Calculated properties

- B2 CuPd (#221), Si_Cu, 6.25% Si doping: r2SCAN meta-GGA cell parameter a 2.977 Å, average distance from the dopant site to its 8 nearest neighbors 2.495 Å, volume change per atom -0.203 %
- W2V2TaSi10 (#139): r2SCAN meta-GGA cell parameter a 3.186 Å, lattice constant c 39.30 Å
- MoW3Se4Te4 (#187), Nb_Mo, 1/4 substitution: r2SCAN+rVV10 cell parameter a 3.432 Å, lattice constant c 27.20 Å, average distance from the dopant site to its 6 nearest neighbors 2.585 Å, volume change per atom 0.215 %
- RuTiO3 (#11): HSE06 hybrid DFT cell parameter a 5.429 Å, length of lattice vector b 3.100 Å, lattice constant c 7.134 Å, calculated density 5.691 g/cm^3, mean distance to the closest neighbouring atom 1.993 Å, lattice parameter β (conventional cell) 106.8 deg
- Ba3CaPd (R-3m), La substituting for Ca, 1 in 7: r2SCAN meta-GGA cell parameter a 8.939 Å, lattice constant c 10.95 Å, average distance from the dopant site to its 12 nearest neighbors 4.442 Å, volume change per atom -0.353 %
- CuAl2-type In2Ag: r2SCAN meta-GGA (remark: doubtful: the k-mesh, or the interpolation on it, may be too coarse) cell parameter a 6.828 Å, lattice constant c 5.786 Å; vs measured: a = 6.869, c = 5.604 Å (tetragonal)
- AlFe4Hf (#216), Zr_Hf, 1/4 substitution: r2SCAN meta-GGA cell parameter a 6.854 Å, average distance from the dopant site to its 16 nearest neighbors 2.885 Å, volume change per atom 0.471 %
- In3Y10Te3 (#189): r2SCAN meta-GGA cell parameter a 8.993 Å, lattice constant c 6.459 Å
- Co3Ti2Si (#194): r2SCAN meta-GGA cell parameter a 4.784 Å, lattice constant c 7.296 Å, calculated density 6.904 g/cm^3, mean distance to the closest neighbouring atom 2.419 Å, shortest nearest-neighbor distance 2.309 Å
- wurtzite-stannite ZnCu2GeS4 (#31), C_Ge, 1/4 substitution: r2SCAN meta-GGA cell parameter a 7.311 Å, length of lattice vector b 6.398 Å, lattice constant c 6.094 Å, average distance from the dopant site to its 4 nearest neighbors 1.892 Å, volume change per atom -3.860 %
- NH4At (#215): HSE06 hybrid DFT cell parameter a 4.463 Å, calculated density 4.260 g/cm^3, mean distance to the closest neighbouring atom 1.331 Å, shortest nearest-neighbor distance 1.030 Å
- AgAuMgBa (#160): r2SCAN meta-GGA cell parameter a 4.770 Å, lattice constant c 16.88 Å
- HfMoSb (I4/mmm), Re substituting for Mo, 25% Re: r2SCAN meta-GGA cell parameter a 4.367 Å, lattice constant c 13.17 Å, average distance from the dopant site to its 12 nearest neighbors 2.901 Å, volume change per atom -0.803 %
- In4GaB2As7 (Imm2): r2SCAN meta-GGA cell parameter a 3.975 Å, length of lattice vector b 28.33 Å, lattice constant c 5.674 Å
- Rb3SF (#221): HSE06 hybrid DFT cell parameter a 5.338 Å, calculated density 3.356 g/cm^3, mean distance to the closest neighbouring atom 2.890 Å, mean interatomic distance between sulfur and its 12 nearest neighbouring atoms 3.775 Å
- AlZnCuPd (#99): r2SCAN meta-GGA cell parameter a 3.037 Å, lattice constant c 5.812 Å, calculated density 8.128 g/cm^3, mean distance to the closest neighbouring atom 2.562 Å, shortest nearest-neighbor distance 2.547 Å